Simulation summary

crystal & space group & theory & ratio of largest to smallest principal lattice thermal conductivity at 300 K from the phonon Boltzmann equation at the r²SCAN level & lowest directional κ$_L$ at 300 K (r2SCAN, phonon BTE) [W/m·K] & average relative linewidth ⟨Γ/ω⟩ at 300 K from the r2SCAN phonon Boltzmann equation [%] & κ$_L$ along the highest-κ direction at 300 K (r2SCAN, BTE) [W/m·K] & phonon mean free path at 50% cumulative lattice thermal conductivity at 300 K (BTE, r2SCAN) [nm] & r2SCAN-BTE orientationally averaged lattice thermal conductivity at 300 K in the isotopically pure limit [W/m·K] \\
\hline
orthorhombic dicalcium silicide & Pnma, No. 62 & r²SCAN & 1.14 & 2.22 & 2.2 & 2.53 & 12.4 & 2.44 \\